First-principles data

Crystal	Symmetry	Functional	Γ-point frequency of the computational cell's topmost phonon branch [cm^-1]
orthorhombic ordered RbI1.75Cl0.25	Amm2	MACE-MPA-0 (machine-learned potential)	281.3
monoclinic SnSi4Ge4C	Cm	GFN1-xTB (tight binding)	642.7